Computed values

beta-Si3N4 (0001) surface bearing 6.0 NH2 and 6.0 NH per nm², etch step (*N)2(*NH)Si(NH2) + HF(g) + HF(g) → (*N)(*NH)SiF(NH2) + *NH + HF(g) (HF breaking the Si-N back bond (to *N), with a second HF as the proton's relay), cell area 1.50 nm² by rev-vdW-DF2//r²SCAN+rVV10 (remark: not checked against measurements; a proton is already shared or passed in the adsorbed state) → co-adsorption energy of both molecules before reaction (negative if bound) -1.50 eV
amorphous SiO2 slab terminated with OH at an areal density of 4.1 nm⁻², etch step (*O)SiF3 + HF(g) + iPrOH(g) → *OH + CH3(CH(CH3)(OH))(g) + SiF4(g) (HF breaking the last Si-O back bond, with iPrOH as the proton's relay; once the site has reacted with 2 HF), reaction site: Si, initial bonds to F: 1.56, 1.57 and 1.57 Å, to O: 1.60 Å, bond broken: 1.60 Å, cell area: 1.45 nm² by r²SCAN+rVV10 (remark: not checked against measurements; one patch of a glass that a learned potential made; one site of one small amorphous model; the surface is metastable, as it has a lower form) → co-adsorption energy of both molecules before reaction (negative if bound) -1.43 eV, reaction energy (from the separated reactants to the separated products) -0.20 eV, reaction energy (from the separated reactants to the adsorbed products, before desorption) -0.82 eV, desorption energy of both gaseous products 0.62 eV
non-crystalline Si2N2O with functional groups at areal densities of 1.7 nm⁻² (NH2), 3.4 nm⁻² (OH) and 3.4 nm⁻² (NH), etch step (*N)(*O)2SiF + HF(g) + H2O(g) → (*N)(*O)SiF2 + *OH + H2O(g) (HF breaking the Si-O back bond, with H2O as the proton's relay), reacting Si with initial Si–F 1.59 Å, Si–O 1.62 and 1.62 Å and Si–N 1.70 Å, 1.62 Å bond cleaved, 1.18 nm² supercell by rev-vdW-DF2//r²SCAN+rVV10 (remark: not checked against measurements; one patch of a glass that a learned potential made; one site of one small amorphous model; the surface is metastable, as it has a lower form) → co-adsorption energy of both molecules before reaction (negative if bound) -1.47 eV, reaction energy (from the separated reactants to the separated products, at the best site found) -0.39 eV
H-covered Ge(110) with one adatom bound to each topmost Ge, etch step (*Ge)Ge(OH)3 + H2O(g) + NH3(g) → *GeH + Ge(OH)4(g) + NH3(g) (H2O breaking the last Ge-Ge back bond, with NH3 as the proton's relay; once the site has reacted with 2 H2O), in-plane cell area of 1.36 nm² by HSE06-D3(BJ)//r²SCAN+rVV10 with a ωB97M-V cluster correction (remark: not checked against measurements) → co-adsorption energy of both molecules before reaction (negative if bound) -0.92 eV
H/Si0.5Ge0.5(100)-(2×1) at a coverage of one H on each dimer atom, etch step (*Si)2Si(OH)2 + H2O(g) + H2O(g) → (*Si)Si(OH)3 + *SiH + H2O(g) (H2O breaking the Si-Si back bond, with a second H2O as the proton's relay; once the site has reacted with 1 H2O), Si site with initial bond lengths Si–O 1.64 and 1.65 Å, Si–Si 2.36 and 2.36 Å, cleavage of the 2.36 Å bond, 1.22 nm² surface cell by RPBE//r²SCAN+rVV10 (remark: not checked against measurements; one random arrangement of the alloy) → co-adsorption energy of both molecules before reaction (negative if bound) -0.45 eV, reaction energy (from the separated reactants to the separated products) -0.21 eV, reaction energy (from the separated reactants to the separated products, at the best site found) -0.38 eV, reaction energy (from the separated reactants to the adsorbed products, before desorption) -0.17 eV, desorption energy of the gaseous product -0.04 eV